First-principles data

HSE06 on r²SCAN geometries predicts that an O atom (bonded to 2 In and 2 Ga; 2.74 Å from the defect) at interstitial H (charge +1; as a hydroxyl; nearest metals In at 2.6 Å, In at 2.6 Å, Zn at 2.8 Å, Ga at 3.0 Å and Ga at 3.0 Å) in low-density amorphous InGaZnO₄ (5.53 g/cm³) (remark: such values missed their lab check; a learned potential made the glass; the sign means little, as η is near 1) has a ¹⁷O quadrupole coupling constant (C_Q) of -2.53 MHz.